DFT results

HSE predicts that MgTaCo2 (space group Fm-3m) (remark: doubtful: it includes the strain energy of another functional's geometry) has a formation energy of -0.10 eV/atom.
r²SCAN gives orthorhombic HfZr2Pt2NiAl3 (space group Imm2, orthorhombic) a crystal density of 9.683 g/cm^3, an average nearest-neighbor distance of 2.612 Å, a length of lattice vector a of 7.064 Å, a b-axis length of 12.22 Å and a c-axis lattice parameter of 7.080 Å.
HSE predicts that NiCu4Ag4 (space group I4/mmm) has an average volume per atom of 14.4 Å³ per atom.
r²SCAN predicts that tetragonal LaNbS4 (space group I4_1/a, tetragonal) (remark: doubtful: the cell is unstable against strain in DFT) has an elastic tensor component C11 of 94.95 GPa, an elastic tensor component C12 of 53.07 GPa, an elastic tensor component C13 of 45.51 GPa, an elastic tensor component C33 of 81.22 GPa and an elastic tensor component C44 of 15.25 GPa.